Computed values

## ZrTiMo2Si2 in Pmn21
vdW-DF-cx results
remark: doubtful: it includes the strain energy of another functional's geometry
E$_{form}$: -0.68 eV per atom

## TaPtS$_4$ in #10, using the TaPtSe$_4$ cell parameters
r2SCAN+D3(BJ) results
mean density of states in a window of roughly ±0.2 eV centred on E$_F$: 0.515 states/eV per atom